crystal; symmetry; system; method; remark; activation energy of diffusion at a fixed vacancy concentration [eV]
Ru2Al3; I4/mmm; vacancy-mediated migration of Fe, on the Ru sublattice, in a pair with one Ru vacancy; RPBE on r2SCAN geometries; "the same calculation in r2SCAN missed its lab check; an upper bound"; 2.77